amorphous In-Zn oxide (In:Zn = 1:5), O atom (bonded to 2 In and 2 Zn; 3.68 Å from the defect) at an O vacancy (charge 0; the missing O was bonded to 1 In and 3 Zn; nearest metals Zn at 1.7 Å, Zn at 1.8 Å, Zn at 2.1 Å, In at 2.2 Å and Zn at 2.9 Å) by r2SCAN (remark: not checked against measurements; a learned potential made the glass; it may ionize in a larger cell; with the core hole its sign may differ) → initial-state O 1s core-level shift (CLS) from the mean O binding energy in the defect-free film -0.11 eV, defect-induced initial-state shift in the O 1s binding energy of the same atom 0.01 eV
a-In–Ga–Zn–O with cation ratio In:Ga:Zn = 1:3:2, O atom (bonded to 2 In and 1 Ga; 3.81 Å from the defect) at an O vacancy holding one H (charge +1; as H on metal; the missing O was bonded to 1 In and 2 Ga; nearest metals Ga at 1.9 Å, Ga at 1.9 Å, In at 2.7 Å, Zn at 3.4 Å and In at 3.5 Å) by r2SCAN (remark: not checked against measurements; a learned potential made the glass; without the cell's charged background, about 0.2 eV higher per unit of positive charge; with the core hole its sign may differ) → initial-state O 1s core-level shift (CLS) from the mean O binding energy in the defect-free film -0.08 eV, defect-induced initial-state shift in the O 1s binding energy of the same atom 0.06 eV
amorphous InGaZnO4 of low density (5.24 g/cm³), O atom (bonded to 1 In and 2 Ga; 2.91 Å from the defect) at interstitial H (charge -1; as a hydroxyl; nearest metals Ga at 2.6 Å, In at 2.7 Å, In at 2.7 Å, In at 2.9 Å and Zn at 3.0 Å) by r2SCAN (remark: not checked against measurements; a learned potential made the glass; metals trap two of the electrons, and in HSE06 such forms are almost never as stable as charge +1; includes a lasting rearrangement of the glass; without the cell's charged background, about 0.2 eV higher per unit of positive charge; with the core hole its sign may differ) → initial-state O 1s core-level shift (CLS) from the mean O binding energy in the defect-free film 0.46 eV, defect-induced initial-state shift in the O 1s binding energy of the same atom -0.01 eV
amorphous In-Ga-Zn oxide (In:Ga:Zn = 1:4:1), O atom (bonded to 1 In and 2 Ga; 3.01 Å from the defect) at an O vacancy holding one H (charge -1; as H on metal; the missing O was bonded to 1 In and 2 Ga; nearest metals Ga at 1.4 Å, In at 1.9 Å, Ga at 2.1 Å, In at 3.4 Å and Ga at 3.5 Å) by r2SCAN (remark: not checked against measurements; a learned potential made the glass; metals trap two of the electrons, and in HSE06 such forms are almost never as stable as charge +1; without the cell's charged background, about 0.2 eV higher per unit of positive charge; with the core hole its sign may differ) → initial-state O 1s core-level shift (CLS) from the mean O binding energy in the defect-free film -0.34 eV, defect-induced initial-state shift in the O 1s binding energy of the same atom -0.37 eV
non-crystalline Ga2O3, O atom (bonded to 3 Ga; 2.92 Å from the defect) at an O vacancy holding one H (charge -1; as H on metal; the missing O was bonded to 3 Ga; nearest metals Ga at 1.3 Å, Ga at 1.6 Å, Ga at 2.6 Å, Ga at 3.5 Å and Ga at 3.5 Å) by r2SCAN (remark: not checked against measurements; a learned potential made the glass; metals trap two of the electrons, and in HSE06 such forms are almost never as stable as charge +1; without the cell's charged background, about 0.2 eV higher per unit of positive charge; with the core hole its sign may differ) → initial-state O 1s core-level shift (CLS) from the mean O binding energy in the defect-free film -0.24 eV, defect-induced initial-state shift in the O 1s binding energy of the same atom -0.07 eV
a-In–Ga–Zn–O with cation ratio In:Ga:Zn = 3:1:2, O atom (bonded to 2 In, 1 Ga and 1 Zn; 3.20 Å from the defect) at an O vacancy holding two H (charge 0; as two H on metals; the missing O was bonded to 4 In; nearest metals In at 1.9 Å, In at 2.2 Å, In at 2.4 Å, In at 2.4 Å and Ga at 3.4 Å) by r2SCAN (remark: not checked against measurements; a learned potential made the glass; with the core hole its sign may differ) → initial-state O 1s core-level shift (CLS) from the mean O binding energy in the defect-free film 0.30 eV, defect-induced initial-state shift in the O 1s binding energy of the same atom 0.24 eV
a-In–Ga–Zn–O with cation ratio In:Ga:Zn = 1:1:2, O atom (bonded to 2 Ga and 1 Zn; 2.90 Å from the defect) at interstitial H (charge -1; as H on metal; nearest metals Ga at 1.6 Å, Zn at 2.1 Å, Zn at 3.0 Å, In at 3.2 Å and Zn at 3.3 Å) by r2SCAN (remark: not checked against measurements; a learned potential made the glass; usually not the lowest form at this charge; includes a lasting rearrangement of the glass; without the cell's charged background, about 0.2 eV higher per unit of positive charge; with the core hole its sign may differ) → initial-state O 1s core-level shift (CLS) from the mean O binding energy in the defect-free film -0.21 eV, defect-induced initial-state shift in the O 1s binding energy of the same atom 0.02 eV
a-In–Ga–Zn–O with cation ratio In:Ga:Zn = 3:1:1, O atom (bonded to 2 In and 2 Zn; 2.70 Å from the defect) at an O vacancy (charge +2; the missing O was bonded to 2 In and 1 Zn; nearest metals In at 2.6 Å, In at 2.6 Å, Zn at 2.9 Å, Ga at 3.1 Å and In at 3.5 Å) by r2SCAN (remark: not checked against measurements; a learned potential made the glass; includes a lasting rearrangement of the glass; without the cell's charged background, about 0.2 eV higher per unit of positive charge; with the core hole its sign may differ) → initial-state O 1s core-level shift (CLS) from the mean O binding energy in the defect-free film -0.14 eV, defect-induced initial-state shift in the O 1s binding energy of the same atom -0.04 eV
amorphous InZnO_x (In/Zn = 1/1), O atom (bonded to 3 In and 1 Zn; 3.15 Å from the defect) at an O vacancy holding one H (charge +1; as H on metal; the missing O was bonded to 1 In and 3 Zn; nearest metals Zn at 1.7 Å, In at 2.2 Å, Zn at 2.4 Å, Zn at 2.5 Å and In at 3.3 Å) by r2SCAN (remark: not checked against measurements; a learned potential made the glass; without the cell's charged background, about 0.2 eV higher per unit of positive charge; with the core hole its sign may differ) → initial-state O 1s core-level shift (CLS) from the mean O binding energy in the defect-free film 0.35 eV, defect-induced initial-state shift in the O 1s binding energy of the same atom 0.00 eV
a-In–Ga–Zn–O with cation ratio In:Ga:Zn = 2:1:3, O atom (bonded to 1 In and 2 Zn; 3.39 Å from the defect) at an O vacancy (charge 0; the missing O was bonded to 1 In, 2 Ga and 1 Zn; nearest metals Ga at 1.5 Å, In at 1.9 Å, Zn at 2.0 Å, Ga at 2.4 Å and In at 3.2 Å) by r2SCAN (remark: not checked against measurements; a learned potential made the glass; with the core hole its sign may differ) → initial-state O 1s core-level shift (CLS) from the mean O binding energy in the defect-free film -0.26 eV, defect-induced initial-state shift in the O 1s binding energy of the same atom -0.16 eV
amorphous InGaO_x (In/Ga = 3/1), O atom (bonded to 3 In and 1 Ga; 3.78 Å from the defect) at an O vacancy (charge +2; the missing O was bonded to 3 In; nearest metals In at 2.3 Å, In at 2.4 Å, In at 2.5 Å, In at 2.8 Å and Ga at 3.7 Å) by r2SCAN (remark: not checked against measurements; a learned potential made the glass; without the cell's charged background, about 0.2 eV higher per unit of positive charge; with the core hole its sign may differ) → initial-state O 1s core-level shift (CLS) from the mean O binding energy in the defect-free film 0.63 eV, defect-induced initial-state shift in the O 1s binding energy of the same atom 0.22 eV
amorphous In-Ga oxide (In:Ga = 2:1), O atom (bonded to 2 In and 1 Ga; 3.47 Å from the defect) at an O vacancy (charge 0; the missing O was bonded to 2 In and 1 Ga; nearest metals In at 1.5 Å, In at 1.8 Å, Ga at 1.9 Å, Ga at 3.5 Å and In at 3.6 Å) by r2SCAN (remark: not checked against measurements; a learned potential made the glass; with the core hole its sign may differ) → initial-state O 1s core-level shift (CLS) from the mean O binding energy in the defect-free film 0.06 eV, defect-induced initial-state shift in the O 1s binding energy of the same atom -0.01 eV
a-In–Ga–Zn–O with cation ratio In:Ga:Zn = 5:1:6, O atom (bonded to 2 In and 2 Zn; 3.37 Å from the defect) at interstitial H (charge -1; as a hydroxyl; nearest metals Zn at 2.3 Å, Zn at 2.4 Å, In at 2.7 Å, In at 2.7 Å and In at 3.1 Å) by r2SCAN (remark: not checked against measurements; a learned potential made the glass; metals trap two of the electrons, and in HSE06 such forms are almost never as stable as charge +1; includes a lasting rearrangement of the glass; without the cell's charged background, about 0.2 eV higher per unit of positive charge; with the core hole its sign may differ) → initial-state O 1s core-level shift (CLS) from the mean O binding energy in the defect-free film -0.01 eV, defect-induced initial-state shift in the O 1s binding energy of the same atom -0.15 eV
a-In–Ga–Zn–O with cation ratio In:Ga:Zn = 10:1:1, O atom (bonded to 4 In; to 3 In without the defect; 3.73 Å from the defect) at an O vacancy (charge 0; the missing O was bonded to 3 In; nearest metals In at 1.8 Å, In at 1.8 Å, In at 3.0 Å, In at 3.2 Å and In at 3.5 Å) by r2SCAN (remark: not checked against measurements; a learned potential made the glass; with the core hole its sign may differ) → initial-state O 1s core-level shift (CLS) from the mean O binding energy in the defect-free film -0.18 eV, defect-induced initial-state shift in the O 1s binding energy of the same atom -0.10 eV
amorphous InZnO_x (In/Zn = 5/1), O atom (bonded to 4 In; 3.10 Å from the defect) at interstitial H (charge +1; as a hydroxyl; nearest metals Zn at 2.2 Å, In at 2.5 Å, In at 2.5 Å, Zn at 2.7 Å and In at 2.8 Å) by r2SCAN (remark: not checked against measurements; a learned potential made the glass; without the cell's charged background, about 0.2 eV higher per unit of positive charge; with the core hole its sign may differ) → initial-state O 1s core-level shift (CLS) from the mean O binding energy in the defect-free film 0.09 eV, defect-induced initial-state shift in the O 1s binding energy of the same atom 0.04 eV
amorphous InGaO_x (In/Ga = 1/1), O atom (neighbours Ga at 1.84 Å (which has 5 O), In at 2.10 Å (5 O), In at 2.14 Å (6 O)), quenched sample no. 2, free of defects by r2SCAN (remark: not checked against measurements; a learned potential made the glass) → initial-state O 1s core-level shift (CLS) from the mean O binding energy in the defect-free film 0.10 eV